Calculated properties

Crystal  Space group  Case  Functional  Remark  Result
Al3Lu  Pm-3m  interstitial N next to a vacancy of Lu  GGA-PBEsol  not checked against measurements  formation energy relative to that of N's most stable site (extreme Al-rich limit, where a native defect costs no energy) 0.00 eV; formation energy relative to that of N's most stable site (extreme Lu-rich limit, where a native defect costs no energy) 2.66 eV; formation energy relative to that of N's most stable site (chemical potentials midway between their two extremes) 1.27 eV
titanium silicide (TiSi)  Pnma  vacancy–N complex (v_Ti–N_i)  r²SCAN  not checked against measurements  formation energy relative to that of N's most stable site (extreme Ti-rich limit, where a native defect costs no energy) 5.32 eV; formation energy relative to that of N's most stable site (extreme Si-rich limit, where a native defect costs no energy) 0.00 eV; formation energy relative to that of N's most stable site (chemical potentials midway between their two extremes) 1.81 eV